r2SCAN predicts that CdAlPS (R3m) has a volume per atom of 22.5 A^3/atom.
r2SCAN predicts that V2Al (Cmcm) has a volume per atom of 13.8 A^3/atom.
PET-OMat-S (machine-learned potential) predicts that TiBiS2 (P-6m2) (+1.8% shear, axes [11-20] and [0001]) (remark: without LO-TO splitting) has a highest phonon wavenumber at q = 0 (without LO–TO splitting) of 373 cm^-1.
HISS gives AlSeCl (P-1) a calculated energy band gap of 4.89 eV.
PBEsol gives Cu2CdSnS2Se2 (C2) (-0.75% biaxial strain in the (001) plane) (remark: without LO-TO splitting) a highest phonon wavenumber at q = 0 (without LO–TO splitting) of 324 cm^-1.
HSE06 predicts that InAl3P2Sb2 (Cm) (under biaxial strain of -2% in the (001) plane) has a volume per atom of 25.1 A^3/atom.
LDA gives SiCl3 (R-3) (at 4 gigapascals) a lowest optical phonon frequency at Γ (imaginary shown as negative) of 63.48 cm^-1.
EAM (force field) gives Ti2AgAl3 (Cmmm) (remark: doubtful: it relaxed to a cell whose proportions differ from the given one's by over 8%) a polycrystalline shear modulus in the Voigt-Reuss-Hill approximation of 19.70 GPa, a polycrystalline Young's modulus (Hill) of 53.89 GPa, a Voigt-Reuss-Hill Poisson ratio ν_VRH of 0.368, an isotropic aggregate V_P of 4.565 km s⁻¹, a transverse elastic wave velocity in the polycrystal of 2.087 km s⁻¹ and a θ_D^el of 270.2 K.
EAM (force field) gives TaWMo4 (Cmmm) (under biaxial strain of -2% in the (010) plane) a lowest optical phonon frequency at Γ (imaginary shown as negative) of 134.6 cm^-1.
PBEsol+DMFT predicts that CrB2 (R-3m) has a largest lasting magnetic moment of any d shell in the paramagnetic regime of 0.162 Bohr magnetons, a maximum short-time (τ = 0) d-shell moment of 1.859 Bohr magnetons and a quasiparticle mass enhancement 1/Z of 1.208.
HSE06 gives Cd3Hg2Se5 (R3m) a calculated E_g (direct) of 0.674 eV.
r2SCAN+D3(BJ) gives AuC2N3 (Cmcm) (under biaxial strain of +1.2% in the (001) plane) an energy relative to the unstrained structure of 0.423 meV per atom and a direction-averaged in-plane stress σ_ip (positive for tension) of 0.402 GPa.